Calculated properties

| Compound | Symmetry | Method | ΔH_f [eV per atom] |
|---|---|---|---|
| GeSb4STe6 | P-3m1 | r2SCAN+rVV10 | -0.15 |
| YPdZnGa2 | I-4m2 | r²SCAN | -0.68 |